Calculated properties

According to rev-vdW-DF2, a MoSSe-on-MoSe2 heterobilayer in AbA BaB registry (S-Mo-Se with S at the interface) (sites lettered from the bottom, anions in capitals, strained to a common lattice) (remark: not checked against measurements) has an electrostatic potential offset between vacuum plateaus (top minus bottom) of 629.0 mV, an interlayer shear mode (SM) frequency for rigid layers of 18.6 cm⁻¹ and a layer-breathing phonon frequency with the layers treated as rigid of 33.2 cm⁻¹.